Calculated properties

r2SCAN on r2SCAN+rVV10 geometries run on α-cristobalite SiO2(101) slab with single (Q3) silanols at a coverage of 4.9 nm⁻², adsorbed product of the step O-AlMe(OiPr)* + NH3 → O-Al(NH2)(OiPr)* + CH4 (earlier: AlMe2(OiPr) monomer binds at O-H and loses Me as CH4), adsorbate coverage of 0.61 per nm² (remark: the product may have lower forms) finished: shift of the vacuum level by the adsorbate (relative to the adsorbate-free surface) = -0.41 eV
r2SCAN on r2SCAN+rVV10 geometries run on hydroxylated monoclinic HfO2(-111), with 2.3 terminal OH and 2.3 bridging OH per nm², intact adsorbed (2,4-dimethylpentadienyl)(ethylcyclopentadienyl)ruthenium, coverage 0.76 per nm² finished: shift of the vacuum level by the adsorbate (relative to the adsorbate-free surface) = -0.77 eV
r2SCAN on r2SCAN+rVV10 geometries run on bare β-Si3N4(10-10), reacted AlMe2Cl (split into CH3Al (on N), CH3 (on Si) and Cl (on Si)), coverage 0.76 per nm² (remark: other products may be lower) finished: shift of the vacuum level by the adsorbate (relative to the adsorbate-free surface) = -0.49 eV
r2SCAN on r2SCAN+rVV10 geometries run on bare (0001) surface of α-Al2O3, intact adsorbed trisilylamine, adsorbate coverage of 0.73 per nm² (remark: at best metastable, as a reacted form is lower) finished: shift of the vacuum level by the adsorbate (relative to the adsorbate-free surface) = -0.03 eV